Formula  Symmetry  Theory  Shear modulus [GPa]  Young's modulus [GPa]  experiment
IrMg3O6  R3, rhombohedral  r2SCAN  82  210  -
MoNb11Sb4  P-4m2, tetragonal  r2SCAN  94  241  -
half-Heusler CuMgSb  F-43m, cubic  PBEsol  41  103  -
beta-manganese monoboride  -  r2SCAN  194  471  -
Ru3Ca2O8  C2/m, monoclinic  r2SCAN  48  128  -
calcium fluoride  P42/mnm, tetragonal  r2SCAN  23  62  CaF2 (Fm-3m): Young's modulus = 103 GPa; CaF2 (fluorite, Fm-3m): shear modulus = 42.58 GPa (298 K, Hill average of single-crystal constants, pulse ultrasonic)
MnP  F-43m  r2SCAN  6  17  -
Fe2GeO5  I41/amd, tetragonal  r2SCAN+U  71  189  -
RuYLa2O6  P21/c, monoclinic  r2SCAN  56  152  -
Li5Nb2O8  P1  r2SCAN  36  92  -
BiIn2Au  P-3m1, trigonal  r2SCAN+rVV10  16.7  45.3  -
LiSiBO4  Pc, monoclinic  r2SCAN  78  187  -
CuLi2SiO4  C2/c, monoclinic  r2SCAN  50  129  -
Cr2Y2C3  C2/m, monoclinic  r2SCAN  91  222  -
AlMn4Ti4  I4mm, tetragonal  r2SCAN  58  147  -
BiCs  P212121, orthorhombic  r2SCAN+rVV10  4  12  -
MoAgSbS  P63mc  r2SCAN+rVV10  30  80  -
ZnCd2Cu4Ni3Hf2  Cmc21, orthorhombic  r2SCAN+rVV10  67.8  178  -
oP10-chromium tetraboride  -  r2SCAN  280.6  632  -
Au3Ni8Co16  P-3m1, trigonal  r2SCAN  55  151  -
Cu3Au-type SnPt3  -  r2SCAN  64  176  -
Ti3Si  P42/n  r2SCAN  71  182  -
TiSc2Na2KSe6  P31m, trigonal  r2SCAN  31  76  -
Nb2Zr3Ge3  C2/m, monoclinic  r2SCAN  61  162  -
Nb2FeNiLaCa2SrO12  Cc, monoclinic  r2SCAN  80  204  -
calcite-type aluminum orthoborate  -  r2SCAN  153  375  -
GdRuO3  Cmcm  r2SCAN  81  217  -
Sr3AgOsO6  R-3c  r2SCAN  52  135  -
AlLiKRbH6  R-3m, rhombohedral  r2SCAN  21  51  -
Zr6MnRu3Al2O2  Imm2  r2SCAN  87  223  -
V6BiP  F4132  r2SCAN  97  248  -
TaMn2C2  R-3m  PBEsol  104  271  -